Computed values

YMg4Cu (Cmmm) by r2SCAN → product of resistivity and electron mean free path along the least favourable axis 32.3 ×10⁻¹⁶ Ω m²
RbTlZn2Br6 (C2/c) by r²SCAN+rVV10 → occupied Zn 3d band centre relative to the VBM -5.70 eV, number of 4p electrons per bromine atom in filled states 5.6, occupied Br 4p band centre relative to the VBM -1.48 eV
Pb2AuNpO8 (C2/m) by r2SCAN → D(E_F) 0.16 per eV per atom
ZrTi2TaN4 (P2/m) by r2SCAN → L* value 93, a* (CIELAB colour) -2, CIELAB yellow-blue coordinate b* 16, C* 17
Ce2CoGe (P21/m) by r2SCAN → total magnetic moment per atom 0.28 μB/atom
La4RhAl (F-43m) by r2SCAN → V/N 29.3 A^3/atom
Tl2SbSe3 (C2/m) by r²SCAN+rVV10 → V/N 27.9 A^3/atom
Y5Ir2In4 (Pbam) by r2SCAN → number of 4d electrons per yttrium atom in filled states 2.1, occupied Y 4d band centre relative to E_F -2.20 eV, number of 5d electrons per iridium atom in filled states 8.1, occupied Ir 5d band centre relative to E_F -2.42 eV, number of 5s electrons per indium atom in filled states 1.2, occupied In 5s band centre relative to E_F -5.79 eV
ordered ScHf0.5Zr0.5N2 (P2/m) by r2SCAN → density of states at the Fermi energy including spin-orbit interaction 0.23 per eV per atom, spin-orbit-corrected cohesive energy E_coh 6.95 eV/atom
Sr2Cu4SnSb3 (P-4m2) by r2SCAN → volume-normalised absorption cross-section of a small spherical particle in water over 400–700 nm 13 μm²/μm³, volume-normalised absorption cross-section of a small spherical particle in water over 700–1350 nm 9.7 μm²/μm³
FrSn5Cl11 (C2/m) by r²SCAN+rVV10 → closest Sn–Cl contact distance 2.60 Å, closest Fr–Cl contact distance 3.55 Å
CaLa3N4 (Pm-3m) by r2SCAN → optical dielectric constant (real part, 633 nm) 3.5, imaginary permittivity ε″ at 633 nm 3.8